{"formula": "ordered SnSe0.25S1.75", "sg": "P3m1, #156", "case": "isolated sheet, 2L", "xc": "PBE+D3(BJ)", "avg. NN distance r_NN [angstrom]": 2.596, "thickness t measured between outermost atomic centres [angstrom]": 8.953, "mean layer spacing [angstrom]": 5.833}
{"formula": "ordered Ta0.25Nb0.75N", "sg": "Cm, #8", "case": "neutral missing N atom (VN) (next to 4 Nb and 2 Ta), 24-site supercell, all Δμ = 0 relative to the elemental phases", "xc": "GGA-PBEsol", "defect formation enthalpy ΔH_f [eV]": 4.83}
{"formula": "α-tellurium monoiodide", "case": "isolated sheet, 2L", "xc": "LDA", "CBM depth below vacuum [eV]": 4.80}
{"formula": "Ru3Co", "sg": "C2/m", "case": "(001) surface, 4.6 Å film", "xc": "LDA", "N(E) within ~0.2 eV of E_F [states/eV per atom]": 1.539}
{"formula": "(110)-oriented Hf2Pd surface", "sg": "I4/mmm, #139", "case": "11.5 Å thick film", "xc": "GGA-PBE", "N(E) within ~0.2 eV of E_F [states/eV per atom]": 0.781}
{"formula": "(111)-oriented alpha-iron surface", "case": "7.2 Å thick film", "xc": "MACE-MPA-0 (machine-learned potential)", "E_surf [J/m^2]": 2.73, "experiment": "Fe (Im-3m): mean surface energy 2.1 J/m² (generally measured just below the melting point)"}
{"formula": "(001)-oriented gold surface", "sg": "Im-3m, #229", "case": "11.6 Å thick film", "xc": "r²SCAN", "work function Φ [eV]": 4.94, "experiment": "Au (fcc, Fm-3m): work function 5.47 eV (single crystal, (001) face)"}
{"formula": "(100)-oriented TaWMo surface", "sg": "Fmm2, #42", "case": "7.9 Å thick film", "xc": "GGA-PBE", "remark": "doubtful: it includes the strain energy of another functional's geometry", "E_surf [J/m^2]": 3.49}
{"formula": "SnGe2SeTe2", "sg": "Cm", "xc": "MACE-MPA-0 (machine-learned potential)", "VRH shear modulus G [GPa]": 12.10, "VRH Young's modulus [GPa]": 31.43, "Poisson's ratio (Voigt–Reuss–Hill average)": 0.298, "longitudinal wave speed c_L in a polycrystal [km/s]": 2.675, "transverse wave speed c_T in a polycrystalline solid [km/s]": 1.434, "Debye temperature Θ_D from the average sound velocity [K]": 156.8}
{"formula": "YPb2TaO6", "sg": "Amm2", "case": "(010) surface, 12.4 Å film", "xc": "GGA-PBE", "valence band maximum below the vacuum level [eV]": 5.72}
{"formula": "(11-20)-oriented Mg2ZnO3 surface", "sg": "P-3m1, #164", "case": "4.5 Å thick film", "xc": "SevenNet-0 (machine-learned potential)", "E_surf [J/m^2]": 2.06}
{"formula": "(010)-oriented nickel monosilicide surface", "sg": "Pmmn, #59", "case": "11.4 Å thick film", "xc": "vdW-DF2", "remark": "doubtful: it includes the strain energy of another functional's geometry", "E_surf [J/m^2]": 1.05}